First-principles data

PBEsol run on Sc₃AlN₄ (P2/m), neutral V_N defect (site 6 of 6), relative to the pure elements, supercell of 32 atoms finished: formation energy = 3.94 eV
HSE06 run on HfPtPdCu (I-4m2), neutral Pd_Pt defect, relative to the pure elements, supercell of 32 atoms (remark: doubtful: it includes the strain energy of another functional's geometry) finished: formation energy = 0.52 eV
HSE06 run on Ti2Rh3Cu (P-3m1), neutral Cu vacancy, 36-atom cell, from the pure elements (remark: doubtful: it includes the strain energy of another functional's geometry) finished: formation energy = 1.39 eV
HSE06 run on Ti₅Si (R32), neutral Nᵢ defect, supercell of 24 atoms, under titanium-rich conditions (remark: doubtful: it includes the strain energy of another functional's geometry) finished: formation energy = -2.17 eV
r2SCAN run on Zr₂Pt₃PdSi₄ (P-4m2), neutral V_Pd defect, relative to the pure elements, supercell of 40 atoms finished: formation energy = 1.25 eV
MACE-MPA-0 (machine-learned potential) run on Sn₂F₃Cl (P2₁3), neutral V_Sn defect (site 1 of 2), relative to the pure elements, supercell of 24 atoms finished: formation energy = 2.12 eV
SevenNet-0+D3(BJ) (machine-learned potential) run on MgAl₄O₇ (C2/c), neutral Alᵢ defect, relative to the pure elements, supercell of 48 atoms finished: formation energy = 3.76 eV
PET-MAD-S 1.6 (machine-learned potential) run on Ag6ZnGa (P4/mmm), neutral Zn vacancy, 32-atom cell, from the pure elements finished: formation energy = 0.81 eV
HSE06 run on V₃Mo₅N₈ (P-3m1), neutral Vac_Mo defect (site 3 of 3), relative to the pure elements, supercell of 32 atoms (remark: doubtful: it includes the strain energy of another functional's geometry) finished: formation energy = 1.94 eV
optB88-vdW run on Ge₄Si (C2/m), neutral Ge_Si defect, supercell of 30 atoms, under silicon-rich conditions finished: formation energy = -0.08 eV
r2SCAN run on PbFCl-type BaFI, neutral Fᵢ defect, relative to the pure elements, supercell of 24 atoms finished: formation energy = -1.20 eV
r2SCAN+D3(BJ)+SOC run on BaPd₆Si₄ (P-6m2), neutral V_Si defect (8-fold site), relative to the pure elements, supercell of 33 atoms (remark: doubtful: it includes the strain energy of another functional's geometry) finished: formation energy = 1.24 eV
PBEsol run on TbFe4Al8 (I4/mmm), neutral Fe vacancy, 26-atom cell, from the pure elements finished: formation energy = 1.98 eV
PET-OMat-S (machine-learned potential) run on NbW3Si8 (P4/mmm), neutral W vacancy (site 2 of 2), 48-atom cell, from the pure elements finished: formation energy = 3.68 eV
PBEsol run on KAgCl3 (C2/c), neutral Cl vacancy (2-fold site), 30-atom cell, from the pure elements (remark: doubtful) finished: formation energy = 1.17 eV
r2SCAN+SOC run on Zr₂NbCN₂ (I4/mmm), neutral V_Nb defect, relative to the pure elements, supercell of 30 atoms (remark: doubtful: it includes the strain energy of another functional's geometry) finished: formation energy = 3.08 eV
PBEsol run on Mg₃Ga₂O₆ (R3m), neutral V_O defect (site 3 of 6), relative to the pure elements, supercell of 33 atoms finished: formation energy = 3.96 eV
PBEsol run on MgPd2Ga (P4/mmm), neutral H interstitial, 32-atom cell, from the pure elements finished: formation energy = 0.51 eV
PBEsol run on Hf₄NbCN₄ (R3m), neutral V_Hf defect (site 4 of 4), relative to the pure elements, supercell of 30 atoms (remark: doubtful: it relaxed to a cell whose proportions differ from the given one's by over 8%) finished: formation energy = 2.46 eV
LDA run on MgB (R-3m), neutral V_B defect, supercell of 52 atoms, under boron-rich conditions (remark: doubtful: it includes the strain energy of another functional's geometry) finished: formation energy = 2.31 eV
SevenNet-l3i5 (machine-learned potential) run on Zr₂ZnSi (Amm2), neutral V_Zr defect (next to 4 Si and 3 Zn), relative to the pure elements, supercell of 28 atoms finished: formation energy = 3.66 eV
r2SCAN run on Ga₄AlAs₄Sb (R3m), neutral Al_Ga defect (site 4 of 4), relative to the pure elements, supercell of 30 atoms finished: formation energy = -0.34 eV
r2SCAN+rVV10 run on ScSbSeTe2 (P1), neutral Sc vacancy (site 3 of 3), 30-atom cell, from the pure elements (remark: doubtful: the cell, or its vacuum, may be too small for this result) finished: formation energy = 5.09 eV
SevenNet-l3i5 (machine-learned potential) run on Ge₈SSe₃Te₄ (Pm), neutral S_Ge defect (site 4 of 8), relative to the pure elements, supercell of 32 atoms (remark: doubtful: it includes the strain energy of another functional's geometry) finished: formation energy = 1.15 eV